Crystal	Symmetry	System	Theory	Remark	Result
InGaZnO4	P2/m	pair made of an In vacancy and Sn substituting for In, Ga and Zn ordered in rows, charge -1, spin 1/2, on the In site with 6 O at a mean 2.19 Å and the In site with 6 O at a mean 2.19 Å, about C1 symmetry, nucleus: In with 6 O at 2.14 to 2.22 Å, 5.07 Å from the atom with the most spin	HSE06	the isotropic part lacks core polarization	isotropic hyperfine coupling constant a_iso for ¹¹⁵In -5.34 MHz; anisotropic ¹¹⁵In hyperfine interaction constant b (A∥ = a + 2b) 0.25 MHz
amorphous SiO2 surface at a coverage of 4.1 OH per nm²	-	surface O atom (bonded to H and Si, and to Al of the adsorbate; donating an H bond to O; 0.1 Å below the adsorbate-free surface's top heavy atom) beside intact adsorbed AlMe3, coverage 0.69 per nm²	r2SCAN ΔSCF on r2SCAN+rVV10 geometries	its lab check passed, but had no case like this; one small patch, and a learned potential made the glass; the surface is metastable, as it has a lower form; at best metastable, as a reacted form is lower	binding energy Eb of the oxygen 1s level with respect to the vacuum level of the surface without adsorbates (calibrated to one measured line) 538.74 eV; O 1s relative binding energy (substrate line set to zero) 0.54 eV; O 1s XPS shift due to initial-state effects, measured from the substrate's own peak 0.33 eV; final-state (screening) contribution to the O 1s binding energy shift from the substrate line 0.21 eV